{"compound": "GeSi₃C₃Sn", "space_group": "Amm2", "system": "substitutional B impurity at the C site (4-fold site), 1 in 12", "method": "DFT (PBEsol)", "average DOS within approximately ±0.4 eV of the Fermi level [states/eV per atom]": 0.078}
{"compound": "CsAlTe₂", "space_group": "C2/c", "method": "PET-MAD-S 1.6 (machine-learned potential)", "average volume per atom [Å³/atom]": 41.7}
{"compound": "MgLaSn", "space_group": "P6₃/mmc", "method": "optB88-vdW", "average DOS within approximately ±0.4 eV of the Fermi level [states/eV per atom]": 0.343}
{"compound": "WCrB₂", "space_group": "I4₁md", "system": "(110) surface, 6.4 Å film", "method": "HISS", "calculated Eg [eV]": 0.00}
{"compound": "YBiO2I2", "system": "sheet", "method": "rMS-RPBEl", "remark": "doubtful", "E_vac − E_CBM [eV]": 4.15}
{"compound": "CuHg2InS4", "space_group": "Pmn21", "system": "Pb substituting for Cu, 1 in 4", "method": "r²SCAN+rVV10", "substitution energy [eV]": 1.11}
{"compound": "SrTl", "space_group": "Pm3̄m", "system": "(110) surface, 17.0 Å film", "method": "r²SCAN+D3(BJ)", "work function [eV]": 2.91}
{"compound": "Mg₂VI₆", "space_group": "C2/m", "method": "HSE12", "maximum site-projected spin moment [Bohr magnetons]": 2.824}
{"compound": "PH4Br", "space_group": "P4/nmm", "system": "sheet, 1 layer", "method": "rVV10", "electron effective mass m* [m_0]": 0.96}
{"compound": "Ba₂PdZn₃Ga₄", "space_group": "P4̄m2", "system": "neutral Pd-on-Zn antisite defect (4-fold site), 30-atom cell, from the pure elements", "method": "PET-MAD-S 1.6 (machine-learned potential)", "formation energy [eV]": -0.82}
{"compound": "CaPdRhGe₂", "space_group": "I4̄m2", "system": "neutral Rh vacancy, 25-atom cell, from the pure elements", "method": "r2SCAN meta-GGA", "formation energy [eV]": 1.52}
{"compound": "Mg3AuZn2", "space_group": "P4/mmm", "system": "(110) surface, 7.0 Å film", "method": "r2SCAN meta-GGA", "remark": "doubtful: the cells may differ in a second way, such as a distortion that only some of them made, so their differences needn't come from the stated change", "work function [eV]": 4.10}
{"compound": "Hf2TiPd4As4", "space_group": "P1", "system": "Sc substituting for Hf (15-fold site), 1 in 6", "method": "r2SCAN meta-GGA", "substitution energy [eV]": -0.64}
{"compound": "RuRh₂NiAl₄", "space_group": "P4mm", "system": "(110) surface, 10.5 Å film", "method": "r²SCAN+rVV10", "average DOS within approximately ±0.2 eV of the Fermi level [states/eV per atom]": 0.360}
{"compound": "AgF", "space_group": "P6₃/mmc", "system": "(101̄0) surface, 7.9 Å film", "method": "DFT (PBEsol)", "work function [eV]": 5.60}
{"compound": "monoclinic Y2O3", "space_group": "C2/m", "system": "H substituting for O (site 5 of 5), 1 in 18", "measured": "undoped Y2O3 (Ia-3): band gap 5.6 eV (approximate value)", "method": "r²SCAN+D3(BJ)", "calculated max. energy gap near EF [eV]": 3.657, "calculated HOMO-LUMO energy gap ΔEHL [eV]": 0.688}